Simulation summary

With r²SCAN on HSE06 geometries, we obtain for an interstitial Ni atom (Ni$_\text{i}$) in α-aluminum(III) oxide (R-3c, #167) (charge -1, spin 1/2, about C1 symmetry, nucleus: O with 3 Al at 1.82 to 1.90 Å and 1 Ni at 1.97 Å, 1.97 Å from the atom with the most spin) (remark: this charge is never the stable one; in a test radical the isotropic part was over 25% off the all-electron value) an isotropic hyperfine interaction with the oxygen-17 nucleus of -173 MHz and an axial component of the ¹⁷O hyperfine tensor, (A∥ − A$_{iso}$)/2 of -20.2 MHz.
Calculations on the complex formed by an interstitial H atom and Si on the Hf site (H$_\text{i}$–Si$_\text{Hf}$) in hafnium(IV) silicate (I4$_{1}$/amd, #141) (charge +2, spin 1/2, about C1 symmetry, nucleus: O with 1 Si at 1.67 Å and 1 Hf at 2.15 Å, with the most spin) with DFT-HSE06 yield an isotropic hyperfine interaction with the oxygen-17 nucleus of -48.7 MHz, an axial component of the ¹⁷O hyperfine tensor, (A∥ − A$_{iso}$)/2 of -116 MHz, an oxygen-17 quadrupole coupling constant (QCC) of -12.6 MHz, an asymmetry parameter of the electric-field-gradient (EFG) tensor of 0.66, an atomic spin population (Voronoi partitioning) of 0.748 electrons and a site-projected net spin of s character (PAW sphere) of 0.011 electrons.